MnCoNi3Be2Si (No. 115)
functional: r2SCAN meta-GGA
net magnetization: 0.00 μB/atom

In2WN2 (No. 166)
functional: r2SCAN meta-GGA
net magnetization: 0.00 μB/atom